With HSE06 ΔSCF on r2SCAN+rVV10 geometries, we obtain for a Cl atom (in CH3Cl2HfO; bonded to Hf; Cl-Hf 2.34 Å) of the adsorbed product of the step O-HfCl3* + MeOH → O-HfCl2(OMe)* + HCl (earlier: HfCl4 binds at O-H and loses Cl as HCl) on SiO2(101) (α-cristobalite, single SiOH: 4.9 nm⁻²) (at a coverage of 0.61/nm²) (remark: its lab check passed, but had no case like this; the product may have lower forms) a binding energy Eb of the chlorine 2p3/2 level with respect to the vacuum level of the surface without adsorbates (calibrated to one measured line) of 204.46 eV. With RPBE ΔSCF on r2SCAN+rVV10 geometries, we obtain for a Cl atom (bonded to P; one of 2 alike) of intact adsorbed PCl3 on bare (110) face of RuAl (at a coverage of 1.00/nm²) (remark: its lab check passed, but had no case like this; at best metastable, as a reacted form is lower) an EB(Cl 2p3/2) (EF = 0, calibrated to one experimental line) of 198.89 eV. With PBEsol ΔSCF on r2SCAN+rVV10 geometries, we obtain for a Cl atom (no bond to the surface; accepting 3 H bonds from O) of reacted SiMeCl3 (split into CH3Cl2Si (on O) and Cl (with no bond to the surface)) on amorphous Al2O3 bearing 7.2 OH groups per square nanometer (at a coverage of 0.90/nm²) (remark: its lab check passed, but had no case like this; one small patch, and a learned potential made the glass; the surface is metastable, as it has a lower form; other products may be lower) a binding energy Eb of the chlorine 2p3/2 level with respect to the vacuum level of the surface without adsorbates (calibrated to one measured line) of 203.17 eV. Calculations on a Cl atom (in ClF, which has no bond to the surface; bonded to F) of reacted ClF3 (split into ClF (with no bond to the surface) and 2 × F (on Si)) on H–Si(111) (one Si–H bond per top-layer atom) (at a coverage of 0.87/nm²) with HSE06 ΔSCF on r2SCAN+rVV10 geometries (remark: other products may be lower; less sure, as electrons probably drifted into a level that the hole pulls down; a charge-transfer final state, so the main line may lie higher) yield a binding energy Eb of the chlorine 2p3/2 level with respect to the vacuum level of the surface without adsorbates (calibrated to one measured line) of 204.80 eV. Calculations on a Cl atom (bonded to Hf of the surface; accepting an H bond from N, accepting an H bond from O) of reacted SiMe3Cl (split into C3H9Si (on N) and Cl (on Hf)) on aminated m-HfO2(001) with 3.8 bridging NH2/nm² and 3.8 bridging OH/nm² (at a coverage of 0.95/nm²) with r2SCAN ΔSCF on r2SCAN+rVV10 geometries (remark: its lab check passed, but had no case like this; the surface is metastable, as it has a lower form; other products may be lower) yield a binding energy Eb of the chlorine 2p3/2 level with respect to the vacuum level of the surface without adsorbates (calibrated to one measured line) of 202.12 eV. With PBEsol ΔSCF on r2SCAN+rVV10 geometries, we obtain for a Cl atom (in a molecule with no bond to the surface; bonded to 2 F) of intact adsorbed ClF3 on (2×2) phase of fcc-site O on Ir(111) at 1/4 ML coverage (at a coverage of 0.98/nm²) (remark: its lab check passed, but had no case like this; partly dissociated, with a bond stretched by over 18%; at best metastable, as a reacted form is lower; a charge-transfer final state, so the main line may lie higher) an EB(Cl 2p3/2) (EF = 0, calibrated to one experimental line) of 201.06 eV. With PBEsol ΔSCF on r2SCAN+rVV10 geometries, we obtain for a Cl atom (bonded to Mo) of intact adsorbed MoCl5 on Ru(0001) (clean surface) (at a coverage of 0.99/nm²) (remark: its lab check passed, but had no case like this; a charge-transfer final state, so the main line may lie higher) an EB(Cl 2p3/2) (EF = 0, calibrated to one experimental line) of 197.38 eV.